First-principles data

PET-OMAD-S (machine-learned potential) run on hexagonal MoRu [P-6m2, no. 187], under biaxial strain of +1.2% in the (0001) plane finished: strain-induced change in total energy = 6.186 meV atom⁻¹, average in-plane stress (tensile positive) = 5.233 GPa
PET-MAD-S 1.6+D3(BJ) (machine-learned potential) run on ZnCo2S4 [Fd-3m], +1% uniaxial strain along [001] finished: strain-induced change in total energy = 0.609 meV atom⁻¹, tension-positive uniaxial stress = 1.276 GPa
PET-OMat-S (machine-learned potential) run on tetragonal SrPbSnTiO6 [I-4, no. 82], under biaxial strain of +1.5% in the (100) plane finished: strain-induced change in total energy = 4.826 meV atom⁻¹, average in-plane stress (tensile positive) = 3.750 GPa
PET-OMat-S (machine-learned potential) run on monoclinic hafnium(IV) oxide [P21/c, no. 14], under biaxial strain of +2% in the (001) plane finished: strain-induced change in total energy = 11.31 meV atom⁻¹, average in-plane stress (tensile positive) = 7.617 GPa
GFN1-xTB (tight binding) run on trigonal Sn5SiGe6 [P3m1, no. 156], under biaxial strain of +1% in the (11-20) plane finished: strain-induced change in total energy = 1.748 meV atom⁻¹, average in-plane stress (tensile positive) = 1.043 GPa
SevenNet-0 (machine-learned potential) run on CuAu-ordered GaP0.5As0.5 [P-4m2, no. 115], (001) biaxial strain, ε∥ = -3%, ε⊥ = 0 finished: strain-induced change in total energy = 19.08 meV atom⁻¹, average in-plane stress (tensile positive) = -4.879 GPa
CHGNet 0.3.0 (machine-learned potential) run on MgCu2O3 [Pmmn], +3% biaxial strain in the (001) plane finished: strain-induced change in total energy = 10.69 meV atom⁻¹, average in-plane stress (tensile positive) = 5.515 GPa
r2SCAN+D3(BJ) run on monoclinic ordered SnS1.5Se0.5 [Cm, no. 8], (100) biaxial strain, ε∥ = +1.5%, ε⊥ = 0 finished: strain-induced change in total energy = 5.227 meV atom⁻¹, average in-plane stress (tensile positive) = 2.264 GPa
PBE+D3 run on 2H-SnS2 [P-3m1], -3.6% uniaxial strain along [1-100], other dimensions held finished: strain-induced change in total energy = 12.44 meV atom⁻¹, tension-positive uniaxial stress = -4.888 GPa
MACE-MPA-0+D3(BJ) (machine-learned potential) run on CsLuS2O8 [C2/m], +1.5% biaxial strain in the (100) plane finished: strain-induced change in total energy = 1.407 meV atom⁻¹, average in-plane stress (tensile positive) = 0.804 GPa
MACE-MPA-0 (machine-learned potential) run on W2ReMoO8, sheet, +0.75% biaxial strain in its plane finished: strain-induced change in total energy = 1.852 meV atom⁻¹, avg. in-plane σ2D (tension > 0) = 1.539 N/m
DFT-PBEsol run on trigonal ordered Mg0.5Zn0.5O [P3m1, no. 156], under biaxial strain of -1.5% in the (0001) plane finished: strain-induced change in total energy = 3.639 meV atom⁻¹, average in-plane stress (tensile positive) = -3.177 GPa
DFT-PBEsol run on BeZn3Te4 [P3m1], +3.6% shear strain between [1-100] and [0001] finished: strain-induced change in total energy = 2.310 meV atom⁻¹, τ_shear = 0.774 GPa
DFT-PBE run on LaScBiAlO6 [R3], +1.8% shear strain between [11-20] and [1-100] finished: strain-induced change in total energy = 0.982 meV atom⁻¹, τ_shear = 1.306 GPa
PBE+D3(BJ) run on trigonal ordered In0.25Ga0.75Te [P3m1, no. 156], uniaxial strain ∥ [1-100]: +1.5% finished: strain-induced change in total energy = 1.173 meV atom⁻¹, tension-positive uniaxial stress = 0.856 GPa
Tersoff (force field) run on SiGe [Imm2], +1% biaxial strain in the (001) plane finished: strain-induced change in total energy = 2.402 meV atom⁻¹, average in-plane stress (tensile positive) = 1.793 GPa